First-principles data

rev-vdW-DF2 gives the reaction Ir(EtCp)(CO)2* → Ir(CO)2* + (EtCp)* on Ir(111) precovered with 7.4 O per nm² (1.61 nm² cell) an Ir-C separation at the saddle point for the dissociating bond of 2.57 Å, a rigid-slab imaginary frequency at the first-order saddle point, given as a positive number of 163 cm⁻¹, a q_ads(TS), net Bader charge of 0.28 e and a ZPE correction to the forward barrier of -0.05 eV.